Computed values

## chalcopyrite LiInS₂, Sb_S, 6.25% Sb
DFT (r2SCAN) results
total spin moment ms of the cell: 1 Bohr magnetons
highest spin moment of any atom: 0.339 Bohr magnetons

## CdCl2-type MgCl₂, Se_Cl, under +2% of biaxial strain in the (0001) plane, 6.25% Se
PBEsol+D3(BJ) results
total spin moment ms of the cell: 1 Bohr magnetons
highest spin moment of any atom: 0.683 Bohr magnetons

## Ge3Si3N8 in P-6, Sb substituting for Si, 1 in 6
DFT (PBEsol) results
remark: doubtful
total spin moment ms of the cell: 0.500 Bohr magnetons
highest spin moment of any atom: 0.082 Bohr magnetons

## ordered ZnSn₀.₅Ge₀.₅O₃ in R3, no. 146, neutral V_Ge, 40-atom cell
DFT (PBEsol) results
total spin moment ms of the cell: 4 Bohr magnetons
highest spin moment of any atom: 0.304 Bohr magnetons

## HInO2 in Pmn21, Zn substituting for In, 1 in 8
DFT (PBE) results
total spin moment ms of the cell: 1 Bohr magnetons
highest spin moment of any atom: 0.147 Bohr magnetons

## ordered WS₁.₅Se₀.₅ in P3m1, no. 156, P_S (site 1 of 3), 16.7% P
DFT-LDA results
remark: doubtful
total spin moment ms of the cell: 0.160 Bohr magnetons
highest spin moment of any atom: 0.099 Bohr magnetons

## tetragonal BaO2 in I4/mmm, Cl substituting for O, 10% Cl
r2SCAN+rVV10 results
total spin moment ms of the cell: 1 Bohr magnetons
highest spin moment of any atom: 0.627 Bohr magnetons

## NiBr₂, Te_Br in a sheet, 1 in 24
DFT (PBEsol) results
total spin moment ms of the cell: 22.99 Bohr magnetons
highest spin moment of any atom: 1.357 Bohr magnetons

## LiF in I4/mmm, Zn substituting for Li, under +0.5% of biaxial strain in the (001) plane, 1 in 16
DFT (PBE) results
total spin moment ms of the cell: 1 Bohr magnetons
highest spin moment of any atom: 0.221 Bohr magnetons

## Al₂H₃P₃O₉ in P6₃/m, no. 176, Cl_O (2-fold site), 1 in 18
DFT (PBE) results
total spin moment ms of the cell: 1 Bohr magnetons
highest spin moment of any atom: 0.134 Bohr magnetons

## ScB₇N₈ in Cm, no. 8, neutral V_N (site 7 of 8), 48-atom cell
PBE+D2 results
remark: doubtful
total spin moment ms of the cell: 1 Bohr magnetons

## Zn3S2Se in Cm, Sb substituting for S (site 1 of 4), 8.33% Sb
DFT (r2SCAN) results
total spin moment ms of the cell: 0.999 Bohr magnetons
highest spin moment of any atom: 0.249 Bohr magnetons